Calculated properties

Task: estimate the WC result for Ba3SrZr2Sn2O12 in I4mm (remark: doubtful: it includes the strain energy of another functional's geometry).
Answer: enthalpy of mixing ΔH_mix from the P4/mmm end members Ba2ZrSnO6 and Sr2ZrSnO6 0.525 meV atom⁻¹